Calculated properties

According to r²SCAN, the polar Pca2₁ phase of HfO2 with 6.25 cat.% Ho and compensating vacancies on 1.56% of O sites (zero external stress, random alloy modelled by one Hf30Ho2O63 SQS) (remark: not checked against measurements) has a cell length a of 5.262 Å, a unit-cell dimension along the b axis of 5.045 Å and a lattice constant c of 5.088 Å.

At the r²SCAN on r²SCAN+rVV10 geometries level, an O atom (in C11H10Co2O5; bonded to C; O-C 1.14 Å) of the adsorbed product of the step CCTBA → CO* + C11H10Co2O5* (CCTBA dissociates at its Co-C bond) on bare Co(0001) (coverage 1.19 per nm²) (remark: the product may have lower forms; a charge-transfer final state, so the main line may lie higher) shows a net Bader charge of the core-ionized oxygen atom, core-hole charge included of -0.72 e and a gain in QTAIM electron population of the adsorbate due to the core hole (exaggerates the charge transfer) of 0.95.

At the rev-vdW-DF2 level, CH3CHCH adsorbed on θ-CuAl2(101) (Al/Cu-terminated) shows a shortest interfacial C–Al bond, adsorbate C to surface Al of 1.98 Å, a shortest interfacial C–Cu bond, adsorbate C to surface Cu of 2.18 Å, an adsorbate C–H bond length of 1.10 Å and a longest intra-adsorbate C-C bond length of 1.50 Å.

At the HSE06 on r²SCAN geometries level, an In atom (bonded to 5 O; 3.03 Å from the defect) at an O vacancy holding two H (charge +2; as one H on metal and a hydroxyl; the missing O was bonded to 2 In, 1 Ga and 1 Zn; nearest metals Zn at 2.0 Å, In at 2.2 Å, In at 2.3 Å, Ga at 2.5 Å and In at 3.4 Å) in amorphous oxide with a metal composition of In:Ga:Zn = 1:2:1 (remark: such values missed their lab check, which had only other elements; a learned potential made the glass) shows an indium-115 quadrupolar coupling C_Q of -251 MHz.